{"compound": "y-yttrium disilicate", "system": "Lu-on-Y substitution (LuY), 1 in 8", "method": "GAM", "remark": "doubtful: it includes the strain energy of another functional's geometry", "ΔE_sub [eV]": 0.26}